First-principles data

H-passivated Si0.5Ge0.5(100)-2×1 surface with one H atom per dimer atom, band of the Si-Si stretch of Si bonded to three C and Si (mixed with the motion of the slab's own bonds; one mode per cell) at the reacting site after the step Si-H* + SiMe3(NMe2) → Si-SiMe3* + HNMe2, lateral cell size 1.2 nm²
functional: PBEsol
remark: not checked against measurements; one random arrangement of the alloy; the product may have lower forms
per-cell infrared absorption intensity for light polarized normal to the surface: 0.0 km/mol